DFT results

Task: estimate the PET-OMat-S (machine-learned potential) result for Cu substituting for Au in A15 Ta3Au (Pm-3n) (1 in 8).
Answer: substitution energy E_sub 0.62 eV

Q: What does HSE06+D3(BJ) give for bismuth at the selenium position in Nb2Pt3S8Se2 (P-3m1) (1 out of 6)?
A: The substitution energy E_sub is 0.82 eV.

Q: What does LDA give for bismuth at the germanium position (site 1 of 3) in orthorhombic barium digermanide (1 out of 32) (remark: doubtful: it includes the strain energy of another functional's geometry)?
A: The substitution energy E_sub is 0.36 eV.

Task: estimate the HSE06 result for hafnium at the titanium position in La3TiSb5 (P6_3/mcm) (1 out of 4).
Answer: substitution energy E_sub -0.31 eV

Q: What does MACE-MPA-0 (machine-learned potential) give for bromine at the carbon position in Ti2GaC MAX phase (P6_3/mmc) (1 out of 8)?
A: The substitution energy E_sub is 3.52 eV.

Task: estimate the r2SCAN+rVV10 result for phosphorus at the germanium position in Sr4GeTeI2 (P2/m) (1 out of 4).
Answer: substitution energy E_sub -1.52 eV

Task: estimate the r²SCAN result for silver at the copper position in Heusler TiCu2Al (1 out of 16).
Answer: substitution energy E_sub 0.80 eV

Task: estimate the r²SCAN result for nickel at the palladium position in Hf4IrPd (P4/mcc) (1 out of 4).
Answer: substitution energy E_sub 0.54 eV

Q: What does MACE-MPA-0 (machine-learned potential) give for phosphorus at the tellurium position (next to 3 Ge and 3 Te) in GST124 (R-3m) (1 out of 16)?
A: The substitution energy E_sub is 1.00 eV.

Task: estimate the PBEsol result for cesium at the potassium position (12-fold site) in K8Na3Tl13 (R-3m) (1 out of 8).
Answer: substitution energy E_sub 0.15 eV

Task: estimate the WC result for platinum at the aluminum position in chalcopyrite silver aluminium sulfide (1 out of 10) (remark: doubtful: it includes the strain energy of another functional's geometry).
Answer: substitution energy E_sub 4.33 eV

Q: What does PBEsol give for In substituting for Al in Sc2AlN (P63/mmc) (1 in 8)?
A: The substitution energy E_sub is -0.30 eV.

Q: What does PBEsol give for tungsten at the chromium position in CrRu3 (P-6m2) (1 out of 9)?
A: The substitution energy E_sub is -0.04 eV.

Q: What does BLYP give for molybdenum at the tantalum position in TaNb2Al (P4/mmm) (1 out of 8) (remark: doubtful: it includes the strain energy of another functional's geometry)?
A: The substitution energy E_sub is 0.04 eV.

Task: estimate the PBEsol result for tin at the aluminum position (site 6 of 6) in Al6PAsSb4 (P1) (1 out of 24) (remark: doubtful).
Answer: substitution energy E_sub 1.24 eV

Q: What does PBEsol give for molybdenum at the niobium position in NbAsTe (C2/m) (1 out of 10)?
A: The substitution energy E_sub is 1.26 eV.

Task: estimate the PBEsol result for lithium at the manganese position in B2 NiMn (Pm-3m) (1 out of 16).
Answer: substitution energy E_sub -0.25 eV

Q: What does r2SCAN+D3(BJ) give for Na substituting for Se (site 2 of 2) in epsilon-InSe (P-6m2) (1 in 16)?
A: The substitution energy E_sub is 1.66 eV.

Q: What does r²SCAN give for rhenium at the gallium position (site 2 of 2) in alpha′-gallium(III) sulfide (Cc) (1 out of 12) (remark: doubtful)?
A: The substitution energy E_sub is 3.35 eV.

Q: What does TM give for I substituting for Te in HgZnSTe (P63mc) (1 in 8) (remark: doubtful: it includes the strain energy of another functional's geometry)?
A: The substitution energy E_sub is 0.16 eV.

Q: What does LDA give for Se substituting for Zn in Ag2ZnSiO4 (Pc) (1 in 4) (remark: doubtful: it includes the strain energy of another functional's geometry)?
A: The substitution energy E_sub is 3.47 eV.

Q: What does PBEsol give for tungsten at the niobium position in Cu3Nb2O8 (P-1) (1 out of 4) (remark: not the ground state)?
A: The substitution energy E_sub is 1.00 eV.

Q: What does r2SCAN+SOC give for cesium at the potassium position in ordered K0.2Na0.8I (Immm) (1 out of 5) (remark: doubtful: it includes the strain energy of another functional's geometry)?
A: The substitution energy E_sub is 0.29 eV.

Task: estimate the HSE06 result for silver at the yttrium position in yttrium disilicide (P6/mmm) (1 out of 8).
Answer: substitution energy E_sub 3.74 eV